DFT results

gold dioxide in Fmmm (-1.5% biaxial strain in the (001) plane) was studied in r2SCAN+rVV10, where its N(E) within ~0.2 eV of E_F equals 0.755 states/eV per atom, its average band velocity magnitude at E_F equals 2.515 10⁵ m/s, its strain energy E_s equals 4.490 meV per atom and its mean in-plane stress σ_∥ (positive = tensile) equals -2.936 GPa.
Within DFT-r2SCAN, C2Si3 in Cm (-3.6% uniaxial strain along [100]) is found to have a N(E) within ~0.2 eV of E_F of 0.104 states/eV per atom.
HfZr2Nb2N5 in R3m (+1.6% biaxial strain in the (0001) plane) was studied in optB86b-vdW, where its N(E) within ~0.2 eV of E_F equals 0.360 states/eV per atom.
Within DFT-PBE, δ-titanium(II) hydride is found to have a N(E) within ~0.2 eV of E_F of 0.586 states/eV per atom and an average band velocity magnitude at E_F of 1.890 10⁵ m/s.
NbSiC2 in R3m was studied in DFT-PBEsol, where its N(E) within ~0.2 eV of E_F equals 0.455 states/eV per atom and its average band velocity magnitude at E_F equals 3.434 10⁵ m/s.
ordered Sn0.5Ge0.5Pb2 in P3m1 was studied in MS2, where its N(E) within ~0.2 eV of E_F equals 0.223 states/eV per atom.
Within DFT-r2SCAN, AgBi2 in P6/mmm is found to have a N(E) within ~0.2 eV of E_F of 0.424 states/eV per atom and an average band velocity magnitude at E_F of 9.599 10⁵ m/s.
Within DFT-PBEsol, tetragonal caesium superoxide in I4/mmm (at 4 GPa) is found to have a N(E) within ~0.2 eV of E_F of 2.005 states/eV per atom and an average band velocity magnitude at E_F of 1.180 10⁵ m/s.
Within DFT (LDA), Ba6PtSnO2 in P4/mmm is found to have a N(E) within ~0.2 eV of E_F of 0.579 states/eV per atom.
Within DFT-PBEsol, ZrHf3C4 in R-3m is found to have a N(E) within ~0.2 eV of E_F of 0.145 states/eV per atom.
B2 MgAu was studied in DFT (LDA), where its N(E) within ~0.2 eV of E_F equals 0.260 states/eV per atom, its average band velocity magnitude at E_F equals 13.43 10⁵ m/s, its direction-averaged Drude plasma frequency equals 9.068 eV and its orientation-averaged ρλ product equals 8.569 10⁻¹⁶ Ω m².
Within DFT-PBEsol, Ir2PtNiSi4 in Amm2 (-2.4% biaxial strain in the (010) plane) is found to have a N(E) within ~0.2 eV of E_F of 0.388 states/eV per atom, a strain energy E_s of 11.81 meV per atom and a mean in-plane stress σ_∥ (positive = tensile) of -3.734 GPa.
Within DFT-r2SCAN, Cr2SbTe in P-6m2 is found to have a N(E) within ~0.2 eV of E_F of 0.340 states/eV per atom, an average band velocity magnitude at E_F of 4.718 10⁵ m/s, an electron spin polarization in an energy window around E_F of 42.42 % and a largest on-site spin moment of 3.211 Bohr magnetons.
Fe3Co3Ni2 in Pmmm was studied in DFT-r2SCAN, where its N(E) within ~0.2 eV of E_F equals 0.699 states/eV per atom, its electron spin polarization in an energy window around E_F equals -63.91 % and its largest on-site spin moment equals 2.876 Bohr magnetons.
Within PW91, CoNiSi4 in R-3m (+3% biaxial strain in the (0001) plane) is found to have a N(E) within ~0.2 eV of E_F of 0.211 states/eV per atom.
ordered Hg0.5Cd0.5BaO2 in P4/mmm was studied in DFT-PBEsol, where its N(E) within ~0.2 eV of E_F equals 0.154 states/eV per atom.
Within DFT-PBEsol, TiNbCo4Al2 in P-4m2 (remark: doubtful: the average over energy may be far from the value at the Fermi level itself, and can even change the other way) is found to have a N(E) within ~0.2 eV of E_F of 0.894 states/eV per atom.
C15 ScAl2 in Fd-3m was studied in RPBE, where its N(E) within ~0.2 eV of E_F equals 0.608 states/eV per atom.
TaCu in C2/m was studied in PBE+rVV10L, where its N(E) within ~0.2 eV of E_F equals 0.737 states/eV per atom.
Within DFT-PBEsol, MnZn3 in Pm-3m (remark: not the ground state) is found to have a N(E) within ~0.2 eV of E_F of 0.547 states/eV per atom, an average band velocity magnitude at E_F of 4.827 10⁵ m/s, an electron spin polarization in an energy window around E_F of -15.34 %, a Hill shear modulus of 59.84 GPa, an E_VRH of 150.4 GPa and a C11 of 154.0 GPa.
Within DFT (LDA), SnGe2 in C2/m (+1% biaxial strain in the (001) plane) is found to have a N(E) within ~0.2 eV of E_F of 0.066 states/eV per atom.
Within TPSS, ordered PdNiGe0.5Si1.5 in Pm (+0.75% biaxial strain in the (010) plane) is found to have a N(E) within ~0.2 eV of E_F of 0.277 states/eV per atom.
CsCl-type MnZn was studied in DFT-r2SCAN (remark: not the ground state), where its N(E) within ~0.2 eV of E_F equals 0.469 states/eV per atom, its average band velocity magnitude at E_F equals 6.428 10⁵ m/s, its electron spin polarization in an energy window around E_F equals -39.19 % and its largest on-site spin moment equals 3.777 Bohr magnetons. Experimentally, Mn0.50Zn0.50 (alloy, β1, CsCl type, Pm-3m) has an ordered moment of 3.4 μB (for Mn, canted, total Mn moment, neutron diffraction).
Hf3Te4 in R-3m was studied in DFT-r2SCAN, where its N(E) within ~0.2 eV of E_F equals 0.680 states/eV per atom.